non-crystalline InGaZnO4, O atom (bonded to 3 Ga; 3.67 Å from the defect) at an O vacancy holding one H (charge -1; as H on metal; the missing O was bonded to 1 In, 2 Ga and 1 Zn; nearest metals Ga at 1.8 Å, Ga at 2.1 Å, In at 2.3 Å, Zn at 2.4 Å and In at 3.7 Å) by DFT-r2SCAN (remark: such values missed their lab check; a learned potential made the glass; metals trap two of the electrons, and in HSE06 such forms are almost never as stable as charge +1) -> quadrupole coupling C_Q of ¹⁷O 4.99 MHz, field-gradient asymmetry η 0.44